Calculated properties

* amorphous phase of In-Ga-Zn-O with 2:2:1 cation stoichiometry, Zn atom (bonded to 4 O; 3.17 Å from the defect) at interstitial H (charge -1; as H on metal; nearest metals Ga at 1.7 Å, Zn at 1.8 Å, Zn at 2.7 Å, Ga at 3.0 Å and Ga at 3.1 Å): HSE06 on r²SCAN geometries (remark: such values missed their lab check; a learned potential made the glass; usually not the lowest form at this charge) ⁶⁷Zn NMR quadrupolar coupling parameter C_Q -20.1 MHz
* YCuAl (space group P-62m), r2SCAN structure: r²SCAN + SOC + Boltzmann transport with a constant mean free path (remark: not checked against measurements) transverse orbital magnetoresistance Δρ/ρ at Bλ = 100 T nm (averaged over three axes) 2.6 %, transverse orbital magnetoresistance Δρ/ρ at Bλ = 1000 T nm (averaged over three axes) 51 %, orbital Δρ/ρ (B ∥ I, three-axis average, Bℓ = 100 T nm) 1.1 %, orbital Δρ/ρ (B ∥ I, three-axis average, Bℓ = 1000 T nm) 20 %
* amorphous phase of In-Ga-Zn-O with 5:1:6 cation stoichiometry, Zn atom (bonded to 5 O; to 4 O without the defect; 2.34 Å from the defect) at an O vacancy holding two H (charge +2; as one H on metal and a hydroxyl; the missing O was bonded to 1 In and 3 Zn; nearest metals Zn at 1.8 Å, In at 2.0 Å, Zn at 2.4 Å, Zn at 2.4 Å and In at 3.6 Å): LAK on r²SCAN geometries (remark: such values missed their lab check; a learned potential made the glass; includes a lasting rearrangement of the glass) ⁶⁷Zn NMR quadrupolar coupling parameter C_Q 16.1 MHz
* bare Ru(0001) versus methylated amorphous SiO<sub>2</sub> (SiOCH model) with 2.8 Si-CH<sub>3</sub> per nm² and 1.4 OH per nm², initial uptake of RuO4 after the inhibitor trimethylamine (100 Pa; a layer with a one-molecule gap in each cell wherever it stays), at 10 Pa precursor: transition-state theory on optB88-vdW//r²SCAN+rVV10 (no better than guessing on published processes) (remark: r2SCAN+rVV10 missed its lab check on sticking probabilities; first steps on ideal surfaces, not a film's selectivity; one patch of a glass that a learned potential made; the slab may have a lower form; this approach missed its lab check on selectivity; uptake on Ru(0001) may be too high; uptake on SiOCH may be too low) log10 of the ratio of the uptake rate on Ru(0001) to that on SiOCH at 150 °C 12.0, log10 of the ratio of the uptake rate on Ru(0001) to that on SiOCH at 250 °C 10.5, log10 of the ratio of the uptake rate on Ru(0001) to that on SiOCH at 350 °C 9.5
* In-Ga-O in the amorphous phase (In:Ga at. ratio 3:1), O atom (bonded to 4 In at 2.12 to 2.26 Å), defect-free, melt-quenched sample 1: LAK on r²SCAN geometries (remark: such values missed their lab check; a learned potential made the glass) oxygen-17 quadrupolar coupling C_Q 0.80 MHz
* Ru(0001), with a quarter layer of O in hcp hollows (2×2), surface Ru atom (bonded to 9 Ru, and to O and C of the adsorbate; 1.2 Å below the adsorbate-free surface's top heavy atom; one of 3 alike) beside intact adsorbed W(CO)6, coverage 0.99 per nm²: r²SCAN ΔSCF on r²SCAN+rVV10 geometries (remark: its lab check passed, but had no case like this; at best metastable, as a reacted form is lower) Ru 3d5/2 BE (vs. E<sub>F</sub>, one-point calibration to experiment) 279.86 eV, XPS chemical shift of Ru 3d5/2 from the substrate component -0.14 eV, initial-state contribution to the Ru 3d5/2 core-level shift relative to the substrate peak -0.14 eV, final-state (screening) contribution to the Ru 3d5/2 binding energy shift from the substrate line 0.00 eV
* rock-salt MgO supercell with 6 of its 16 Mg atoms replaced by Be, lowest in energy of the arrangements tried, cell shape and volume relaxed, space group P1: DFT (PBEsol) (remark: not checked against measurements; the rock-salt cell is probably only metastable; the rock-salt cell is far from its ideal form) lowest non-acoustic phonon frequency at the gamma point (32-atom cell, LO-TO splitting omitted) 131 cm^-1, highest zone-centre optical phonon frequency in the 32-atom cell without LO-TO splitting 893 cm^-1
* In-Ga-O in the amorphous phase (In:Ga at. ratio 1:5), O atom (bonded to 1 In and 2 Ga; to 2 In and 2 Ga without the defect; 2.40 Å from the defect) at an O vacancy holding two H (charge +2; as one H on metal and a hydroxyl; the missing O was bonded to 1 In and 3 Ga; nearest metals Ga at 1.9 Å, Ga at 2.2 Å, Ga at 2.3 Å, In at 2.5 Å and Ga at 3.6 Å): r2SCAN meta-GGA (remark: such values missed their lab check; a learned potential made the glass; the sign means little, as η is near 1) oxygen-17 quadrupolar coupling C_Q -3.20 MHz, quadrupolar asymmetry 0.96